## TcIr3 intermetallic in P6_3/mmc, (10-10) surface plane
r2SCAN meta-GGA results
surface energy σ: 2.9 J/m^2

## Ta2Co intermetallic in I4/mcm, (112) surface plane, no spin
r2SCAN meta-GGA results
surface energy σ: 3.0 J/m^2

## AgCdInSe3 (silver cadmium indium selenide) in Cm, (112) surface plane
r2SCAN+rVV10 results
surface energy σ: 0.5 J/m^2

## (100)-oriented MgHgGe2P4 surface in I-4
r2SCAN+rVV10 results
surface energy σ: 1.0 J/m^2

## (10-1)-oriented WGeAs surface in C2/m
r2SCAN meta-GGA results
surface energy σ: 1.4 J/m^2

## Cu2ZnSiTe2Se2 in P1, (010) surface
r2SCAN meta-GGA results
surface energy σ: 0.4 J/m^2

## (311)-oriented cubic CdIn2S4 surface
r2SCAN+rVV10 results
remark: may be polar
surface energy σ: 0.8 J/m^2

## ThCr2Si2-type LaCo2P2 in I4/mmm, (001) surface
r2SCAN meta-GGA results
surface energy σ: 1.2 J/m^2